r2SCAN gives tetragonal HfCaO (space group No. 129) a formation energy of -1.96 eV/atom.
r2SCAN predicts that rhombohedral Co₃ScBa (space group No. 160) has a formation energy of 0.26 eV/atom.
r²SCAN+rVV10 gives orthorhombic Mo₅P₃ (space group No. 25) a formation energy of -0.53 eV/atom.
r²SCAN+rVV10 gives monoclinic bismuth niobate (space group No. 13) a formation energy of -2.35 eV/atom.
PBEsol predicts that orthorhombic Ni₂FeGe₃ (space group No. 62) has a formation energy of -0.29 eV/atom.
r2SCAN predicts that tetragonal PtMnO₄ (space group No. 109) has a formation energy of -1.30 eV/atom.
r2SCAN gives LiMn2 (space group I4/mmm) a formation energy of 0.10 eV/atom.
r2SCAN gives monoclinic TaSn₂Tl₂O₅ (space group No. 13) a formation energy of -1.75 eV/atom.
r2SCAN gives Cu3ScO3 (space group C2221) a formation energy of -1.64 eV/atom.
r²SCAN+rVV10 predicts that monoclinic Cu₂Ni₆Ge₇Si (space group No. 6) has a formation energy of -0.18 eV/atom.
r²SCAN+rVV10 gives orthorhombic InNi₃P₅ (space group No. 31) a formation energy of -0.37 eV/atom.
r²SCAN+U gives NiFeHfO5 (space group P21/c) a formation energy of -2.25 eV/atom.